PBEsol+D3(BJ) gives Au1 Cs1 K1 P1 (P21/m) (under 4 GPa) a computed band gap of 0.69 eV.

DFT-r2SCAN predicts that C1 Cu2 Ni6 (Fm-3m) (lattice fixed to that of Ni6Zn2C) has an electron-phonon coupling constant λ of 0.050 and an electrons' mean free path at 300 K of 28.20 nm.

PET-OMAD-S (machine-learned potential) gives ordered Zn0.8Cd0.2S (I-4m2) an elastic constant C44 of 40.02 GPa, a Poisson's ratio (Hill average) of 0.322, a longitudinal speed of sound in a polycrystal of 5.036 km/s, a transverse speed of sound in a polycrystal of 2.581 km/s and an elastic Debye temperature of 315.9 K.

DFT-PBEsol predicts that Co1 Cr1 Fe1 Sn1 (F-43m) (remark: doubtful) has a volume of 13.1 Å³/atom.